Calculated properties

| compound | space group | functional | cell volume per atom [Å^3/atom] |
|---|---|---|---|
| CaPdH2 | P4/mmm | r2SCAN+rVV10 | 12 |
| LaNiBC | P4/nmm, #129 | r2SCAN | 14 |